thermal ALD of ZrSi2 on Si-terminated ZrSi2(021) (axes c < a < b) from ZrCp2Cl2, then Si3H8, doses: 10 Pa for 2 s then 100 Pa for 10 s, with 5 s purges
functional: a mean-field microkinetic model on r²SCAN+rVV10//rev-vdW-DF2 (worse than guessing on published processes)
remark: this model missed its lab check; the model has no sink for the precursor's carbon, so any that stays limits growth; no growth of ZrSi2, with solid SiC favoured; that may be false, as this functional puts deposition too far uphill
net growth per cycle (GPC) of Si at 400 °C: 0.00 atoms/nm²
net growth per cycle (GPC) of Zr at 400 °C: 0.00 atoms/nm²

HCl + Ge(OH)(SiH3)3 → H2O + GeCl(SiH3)3 (in water), undissociated species, c = 1 mol/L, pure H2O as implicit solvent only
functional: ωB97M-V/C-PCM//B3LYP-D4
remark: checked against only a few measurements
free-energy change ΔG from reactants to products at 25 °C: -59.2 kJ mol⁻¹

TiSi2O6 with an amorphous structure, reaction Si-O + NH3 → Si-NH2 + H-O of one molecule with one Si-O bond, for one 1.66 Å Si–O bond chosen for a low-energy transition state, attacked Si bonded to 4 O, leaving O bonded to 1 Si and 1 Ti with a bond angle of 142°
functional: rev-vdW-DF2 on r²SCAN+rVV10 geometries
remark: barely checked against measurements; a learned potential made the glass; other bonds change too; probably about 0.2 eV too low, to judge by coupled cluster on molecules; the search is unsure in glasses with a metal; the highest of 2 saddles; next to no barrier is left with zero-point energy
barrier to reaction from the molecule's energetically most favourable state beside the bond: 0.04 eV

antiferrodistortive strontium titanate, Ag at the Ti position, total magnetization (μB): 0 for q = +1, 1 for q = 0
functional: DD-r²SCAN
remark: the same atoms are lower as another defect; one charge is never the lowest (negative U); depends on the cell's size; may include a distortion of the host itself
total mass-weighted distortion ΔQ (+1/0): 1.91 amu^½ Å
max. atomic displacement, +1/0: 0.15 Å

SiI4 on the mixed silicon/titanium-terminated Ti5Si3 (0001) surface
functional: rev-vdW-DF2
remark: the program warned about an electronic state; some starts fell apart, so it may be short-lived
change in zero-point vibrational energy (ZPVE) upon adsorption: 0 eV
net adsorbate charge (Bader partitioning of the electron density): -0.62 e
change in work function due to adsorption of one adsorbate per 1.44 nm²: 0.14 eV
highest harmonic wavenumber of the adsorbate: 336 cm-1

amorphous indium-gallium oxide (2:1 In:Ga), O atom (bonded to 3 In and 1 Ga; 3.99 Å from the defect) at an O vacancy (charge 0; the missing O was bonded to 4 In; nearest metals In at 1.6 Å, In at 2.2 Å, In at 2.2 Å, In at 2.6 Å and In at 3.6 Å)
functional: r²SCAN
remark: not checked against measurements; a learned potential made the glass; with the core hole its sign may differ
initial-state O 1s core-level binding energy shift relative to the O average in the defect-free film: 0.37 eV
initial-state chemical shift of the O 1s XPS binding energy from the same atom's defect-free value: -0.02 eV

gaseous FeOCl, name: chlorooxoiron
functional: G0W0@ωB97X-D3(BJ)//ωB97X-D3(BJ)
remark: not checked against measurements; a ground state's spin is unsure
binding energy of occupied level 7, counted from the highest, with levels of like energy grouped: 12.8 eV
binding energy of occupied level 8, counted from the highest, with levels of like energy grouped: 13.8 eV
binding energy of occupied level 9, counted from the highest, with levels of like energy grouped: 16.0 eV
binding energy of occupied level 10, counted from the highest, with levels of like energy grouped: 16.0 eV
binding energy of occupied level 11, counted from the highest, with levels of like energy grouped: 16.3 eV
binding energy of occupied level 12, counted from the highest, with levels of like energy grouped: 24.6 eV

monoclinic ZrO2 (P21/c), Cl on O's site next to Sr on Zr's site, in its lowest form at each charge
functional: DD-r²SCAN
remark: not checked against measurements
relaxation volume in charge state -1 with the Fermi level at the valence band maximum: 14.7 Å3
V_rel (q = -1, E_F = CBM): 14.4 Å3
biaxial strain coefficient of the formation energy ((001) plane, tensile strain positive) in charge state -1, Fermi energy at the valence-band maximum: -507 meV/%
first derivative of the defect formation energy with respect to tensile strain, [100] uniaxial stress, q = -1, Fermi level pinned at the top of the valence band: -109 meV/%